Formula & Symmetry & System & Method & Remark & Surface energy per unit area [J m⁻²] & lab value \\
\hline
Nb3Mo3SnGe & No. 146 & (11-20) surface & r2SCAN & - & 2.4 & - \\
Sc3InO2 & Pmmn & (001) surface & r2SCAN & - & 1.1 & - \\
double perovskite Sr2FeSbO6 & No. 14 & (100) surface & r2SCAN+U & - & 1.4 & - \\
Zn2Ti3O8 & P4332 & (110) surface & r2SCAN & - & 0.8 & - \\
LaTaON2 & Fmmm & (110) surface & r2SCAN & - & 1.4 & - \\
Pt3Si & C2/m & (10-1) surface & r2SCAN & - & 1.6 & - \\
Sc5SiTe4 & No. 87 & (110) surface & r2SCAN+rVV10 & - & 0.7 & - \\
In3AlBi4 & P-43m & (210) surface & r2SCAN+rVV10 & - & 0.6 & - \\
ZrTi2Sb & No. 63 & (111) surface & PBEsol & - & 1.8 & - \\
Nb2Ni3Se8 & No. 55 & (010) surface, spin polarization neglected & r2SCAN & - & 0.3 & - \\
VMn2Ge3 & No. 65 & (110) surface & r2SCAN & - & 1.3 & - \\
Ag2CdSiTe2Se2 & C2 & (10-1) surface & r2SCAN+rVV10 & - & 0.4 & - \\
Pd3Te8 & No. 148 & (11-20) surface & r2SCAN & - & 0.3 & - \\
KInAl2Te4 & No. 97 & (110) surface & r2SCAN & - & 0.1 & - \\
MgHgCd2Te4 & I-42m & (102) surface & r2SCAN+rVV10 & - & 0.4 & - \\
Y5HfIr6 & No. 65 & (010) surface & r2SCAN & - & 1.3 & - \\
Fe2Co4GaSi & No. 123 & (113) surface & r2SCAN & - & 2.6 & - \\
Ba2BiNbO6 & No. 148 & (10-11) surface & r2SCAN+rVV10 & - & 0.8 & - \\
MgHgTe2 & No. 122 & (001) surface & r2SCAN & - & 0.3 & - \\
hcp vanadium & No. 194 & (20-23) surface & r2SCAN & perhaps lowered by a distortion & 1.7 & V (bcc, Im-3m): mean surface energy = 2.5 J/m² \\
Dy2Fe15Co2C & No. 12 & (001) surface & r2SCAN & - & 1.9 & - \\
CaTa2N3 & No. 193 & (11-20) surface & r2SCAN & - & 1.9 & - \\
beta-molybdenum diboride & No. 166 & (10-14) surface & r2SCAN+rVV10 & - & 2.7 & - \\
BaBS3 & No. 1 & (112) surface, same facet, different termination & r2SCAN & - & 0.3 & - \\